rigid-ion Morse (force field) predicts that Ba3ZrSn2O9 (Cmmm) (-2.25% biaxial strain in the (001) plane) has an atomic volume of 13.9 A^3/atom.

DFT (LDA) gives monoclinic SnZrS4 (P2/m, monoclinic) (under 1 GPa) an atomic volume of 21.0 A^3/atom.